Calculated properties

| Crystal | Space group | Case | Method | Remark | Result |
|---|---|---|---|---|---|
| 4H-SiC | - | nitrogen–vacancy defect pair (N_C–V_C), 4H polytype, charge +1, on the C site with 4 Si at 1.89 Å and the C site with 4 Si at 1.88 to 1.90 Å, atom: C with 4 Si at 1.88 to 1.97 Å, 2.9 Å from the defect | r²SCAN | - | C Bader charge q (ground state) -2.64 e; Δq_Bader(C) relative to the pristine bulk 0.09 e |
| amorphous In-Ga-Zn-O (In:Ga:Zn = 5:1:6) | - | O atom (bonded to 1 In and 3 Zn; 3.27 Å from the defect) at interstitial H (charge +1; as a hydroxyl; nearest metals Zn at 2.4 Å, Zn at 2.4 Å, In at 2.5 Å, Zn at 2.8 Å and In at 2.9 Å) | r²SCAN | not checked against measurements; a learned potential made the glass; without the cell's charged background, about 0.2 eV higher per unit of positive charge; with the core hole its sign may differ | initial-state ΔBE(O 1s) vs. the O mean in the defect-free film 0.36 eV; O 1s binding energy shift without final-state effects, relative to the same atom in the absence of the defect 0.07 eV |
| gas-phase reaction HfCl2(OH)2 → HfCl2(OH) + OH | - | - | CCSD(T)//PBE0-D3(BJ) | not checked against measurements | bond dissociation enthalpy at 298 K 556.7 kJ/mol |
| the aqueous cleavage of the Si-O bond of Si(OSiH3)2(CH3)-OSiH3 (a cluster model of a low-k organosilicate) by water (helped by H2SO4) | - | 3 further explicit waters, etchant at 1 mol/L, its parts already together, associative path | ωB97M-V/C-PCM//B3LYP-D4 | this method missed its lab check | largest free energy barrier at 25 °C measured from the reactants or any preceding minimum 83.4 kJ/mol; log10(k_Eyring/s⁻¹) per bond at 25 °C with 1 mol/L pre-associated etchant -1.8 |
| loss of one H atom from adsorbed CHCHCHCCH to the surface, forming CHCCHCHC* and H*, on Si-terminated NbSi2(10-12) | - | - | rev-vdW-DF2 | - | d(C–H) at the transition state for the bond being cleaved 1.54 Å; modulus of the imaginary harmonic frequency of the transition structure on a rigid slab 1116 cm^-1; net Bader charge of the adsorbate at the transition state -3.09 e; ΔE_ZPE‡ for the forward reaction -0.17 eV |
| the reaction Al(CH2CHCH2)(CH3)* → Al(CH3)* + CH2CHCH2* on Al/Ni-terminated NiAl(110) | - | - | harmonic transition-state theory on RPBE//rev-vdW-DF2 | no saddle was found on the path | log10 of the forward rate constant in s⁻¹ at 200 °C 7.7; log10 of the forward rate constant in s⁻¹ at 300 °C 8.6; log10 of the forward rate constant in s⁻¹ at 400 °C 9.2; 300 °C reverse rate constant per site at unit coverages, log10(k/s⁻¹) 9.4 |
| amorphous InGaZnO4 of low density (4.75 g/cm³) | - | O atom (bonded to 1 In and 2 Ga; 3.75 Å from the defect) at interstitial H (charge +1; as a hydroxyl; nearest metals Zn at 2.5 Å, In at 2.6 Å, Zn at 2.6 Å, In at 2.8 Å and In at 3.0 Å) | LAK on r2SCAN geometries | such values missed their lab check; a learned potential made the glass | ¹⁷O quadrupole coupling C_Q (eQV_zz/h) 4.02 MHz |
| zinc-blende boron nitride | - | Zn replacing B, charge -1 | GGA-PBEsol | - | d(Zn–N) for the 4 closest N atoms 1.81 Å; k_stretch(Zn–N) for the 4 nearest N atoms 19.0 eV/Å² |
| alpha-Si3N4 | P31c | Re on Si's site, on the 6c site with 4 N neighbours at a mean 1.74 Å | HSE06 | - | shortest Re–N separation, defect charge +2 1.84 Å; Re off-site displacement, q = +2 0.15 Å; shortest Re–N separation, defect charge +1 1.87 Å; Re off-site displacement, q = +1 0.24 Å; shortest Re–N separation, defect charge 0 1.89 Å; Re off-site displacement, q = 0 0.35 Å |
| layer of Si adatoms on the Si-terminated (111) surface of CoSi2 | - | surface cell area 1.12 nm² | optB88-vdW//rev-vdW-DF2 | not checked against measurements; lies above a mixture of thinner and denser layers in rev-vdW-DF2 | ΔEf per adsorbate at 2.7 nm^-2 vs. SiH4(g) and H2(g), mean -0.01 eV; ΔEf per adsorbate at 5.4 nm^-2 vs. SiH4(g) and H2(g), mean 0.03 eV; ΔEf per adsorbate at 8.1 nm^-2 vs. SiH4(g) and H2(g), mean -0.05 eV; ΔEf per adsorbate at 10.8 nm^-2 vs. SiH4(g) and H2(g), mean -0.10 eV; ΔEf per adsorbate at 13.5 nm^-2 vs. SiH4(g) and H2(g), mean -0.15 eV |
| an isolated pair of neutral Cr and Hf atoms | - | lowest electronic state found, head-on collision, by centre-of-mass energy | scalar-relativistic LDA | not checked against measurements; lacks spin-orbit coupling, which matters here | r_min at 1 eV 1.584 Å; r_min at 3 eV 1.526 Å; r_min at 10 eV 1.402 Å; r_min at 30 eV 1.240 Å; r_min at 100 eV 1.027 Å |
| the gas-phase reaction Ge(NMe2)2 → GeH(NMe2) + MeN=CH2 | - | - | r2SCAN-D4//PBE0-D3(BJ) | not checked against measurements | enthalpy change of the reaction at 298 K 143.8 kJ/mol |
| clean Cu(111) surface | - | Mo(CO)6 adsorbed, 0.88 nm² supercell | optB88-vdW//r2SCAN+rVV10 | not checked against measurements | molecular adsorption energy (negative if bound) 0.00 eV |
| gaseous HfF4(SMe2) | - | name: (dimethyl sulfide)tetrafluorohafnium | ωB97M-V without VV10//ωB97X-D3(BJ) | - | total dipole moment 5.29 D |
| tetragonal (P42/nmc) HfO2 co-doped with La on 6.25% and Y on 6.25% of the cation sites, with compensating vacancies on 3.12% of the O sites | - | zero pressure, one Hf28La2Y2O62 SQS | HSE06 on r2SCAN+rVV10 geometries | not checked against measurements; the tetragonal cell is distorted, and is tetragonal only on average | highest occupied level relative to that of the polar Pca2_1 phase, aligned at the anions -0.07 eV; conduction band minimum relative to that of the polar Pca21 phase (aligned at the anions) 0.40 eV |
| non-crystalline In-Ga oxide of metal composition In:Ga = 1:2 | - | O atom (bonded to 3 Ga; 3.08 Å from the defect) at interstitial H (charge +1; as a hydroxyl; nearest metals Ga at 2.5 Å, Ga at 2.6 Å, In at 2.7 Å, Ga at 2.7 Å and In at 2.9 Å) | HSE06 on r2SCAN geometries | such values missed their lab check; a learned potential made the glass; includes a lasting rearrangement of the glass | ¹⁷O quadrupole coupling C_Q (eQV_zz/h) 7.22 MHz |